First-principles data

## c-silicon, Si_i-Ge_Si pair, charge -1, spin 1/2, about Cs symmetry, nucleus: Si with 4 Si at 2.35 to 2.37 Å, 5.24 Å from the atom with the most spin, mean of 2 alike
DD-PBE0 on HSE06 geometries results
remark: probably depends on the cell's size; sensitive to the k-mesh
N↑ − N↓ in the atom's Voronoi cell: 0.017 electrons

## a shorted capacitor of tetragonal (P4mm) BaTiO3 (001) between VO2-ended SrVO3(001) electrodes, 17 cation planes thick, ending in BaO, cubic perovskite SrVO3 strained to fit the film, abrupt single-domain model
LDA on r²SCAN+rVV10 geometries results
remark: the same calculation in r2SCAN+rVV10 missed its lab check; carriers spilled into the film in r2SCAN+rVV10, so barriers and fields reflect a pinned band edge, not the interface; includes any change in the interface's bonding
ΔΦB for electrons (P away from electrode − P toward electrode): 0.54 eV

## a-Al2O3 (7.2 OH/nm²), surface O atom (bonded to H and Al, and to B of the adsorbate; 0.2 Å below the adsorbate-free surface's top heavy atom) beside intact adsorbed BF3, coverage 0.90 per nm²
r²SCAN+rVV10 results
remark: one small patch, and a learned potential made the glass; the surface is metastable, as it has a lower form; a bond of the surface opens
O-H bond distance: 0.96 Å
O-Al bond distance: 1.85 Å
O(surface)-B(adsorbate) bond distance: 1.53 Å

## B2 CaHg, r2SCAN structure
r²SCAN + spin-orbit coupling results
average Fermi velocity: 8.29 ×10⁵ m/s

## bare (010) surface of NiSi (space group Pnma, b < a and b < c), surface Ni atom (bonded to 4 Si, and to Xe of the adsorbate; 0.1 Å above the adsorbate-free surface's top heavy atom) beside reacted XeF2 (split into Xe (on Ni) and 2 × F (on Si)), coverage 0.89 per nm²
RPBE ΔSCF on r²SCAN+rVV10 geometries results
remark: its lab check passed, but had no case like this; the thin slab distorts; the surface is metastable, as it has a lower form; other products may be lower
EB(Ni 2p3/2) − EB(substrate Ni 2p3/2): -0.85 eV

## dicobalt hexacarbonyl tert-butylacetylene adsorbed on hydroxylated monoclinic ZrO2(-111), with 4.5 bridging OH per nm², coverage 0.75 per nm², reacted: 1 of its O on 1 Zr, 1 of its Co on 1 O, rearranged, and in the adsorbate 1 Co-C bond opened and 1 C-C and 1 Co-C bonds formed, and in the surface 1 Zr-O bond opened
r²SCAN+rVV10 results
remark: not checked against measurements; other products may be lower
reactive adsorption energy relative to the gas-phase molecule (negative = exothermic): -1.50 eV

## amorphous form of InGaZnO4, Zn atom (neighbours O at 1.96, 1.97, 1.97 and 2.38 Å; nearest metal In at 3.04 Å; 2.77 Å from the defect) at an O vacancy (charge +2; the missing O was bonded to 1 Ga and 2 Zn; nearest metals Zn at 2.2 Å, Ga at 2.5 Å, Zn at 2.8 Å, Ga at 3.1 Å and Ga at 3.5 Å)
r2SCAN meta-GGA results
remark: such values missed their lab check; a learned potential made the glass
⁶⁷Zn NMR quadrupolar coupling parameter C_Q: 45.3 MHz
quadrupolar asymmetry parameter ηQ: 0.31

## a single Co adatom at a B step (with a triangular microfacet) of Rh(111)
DFT (PBEsol) results
remark: the same calculation in r2SCAN+rVV10 missed its lab check on metal adatoms
E_ads(step foot) relative to the gas-phase atom (negative = exothermic): -5.186 eV

## amorphous InGaZnO_x (In/Ga/Zn molar ratio 4/1/1), O atom (bonded to 2 In and 1 Ga at 1.86 to 2.13 Å), defect-free, quenched sample 1
LAK on r²SCAN geometries results
remark: such values missed their lab check; a learned potential made the glass
¹⁷O quadrupole coupling C_Q (eQV_zz/h): 3.14 MHz

## wurtzite Al0.67Sc0.33N with Y on 8.33% of the cation sites, (0001) film at +3% biaxial strain, one quasi-random Al28Sc16Y4N48 cell, single domain
r2SCAN meta-GGA results
remark: not checked against measurements
e31: -0.69 C/m2
e15: -0.08 C/m2
effective piezoelectric stress coefficient e31,f of a clamped film: -4.00 C/m2

## bare Mo(110) versus amorphous SiO2 with 4.1 OH per nm², initial uptake of Mo(CO)6 after the inhibitor acetylacetone (enol) (100 Pa; a layer with a one-molecule gap in each cell wherever it stays), precursor at 10 Pa
transition-state theory on rev-vdW-DF2//r²SCAN+rVV10 (no better than guessing on published processes) results
remark: this method missed its lab check on sticking probabilities; first steps on ideal surfaces, not a film's selectivity; one patch of a glass that a learned potential made; the slab has a lower form; this approach missed its lab check on selectivity; uptake on Mo(110) is rough
log10(R_Mo(110)/R_SiO2) for uptake at 150 °C: 10.7
log10(R_Mo(110)/R_SiO2) for uptake at 250 °C: 8.2
log10(R_Mo(110)/R_SiO2) for uptake at 350 °C: 6.4

## wurtzite AlN with Zn on 16.7% of the cation sites and Hf on 16.7% of the cation sites, (0001) film at -3% biaxial strain, one quasi-random Al32Zn8Hf8N48 cell
DFT (PBEsol) results
remark: not checked against measurements
vL along c at constant D: 7.78 km/s